{"compound": "LaAl3N4", "space_group": "P3_121", "method": "r²SCAN", "magnetization M [μB per atom]": 0.00}
{"compound": "KCaCdAlS4", "space_group": "Pc", "method": "r²SCAN", "computed band gap [eV]": 3.23}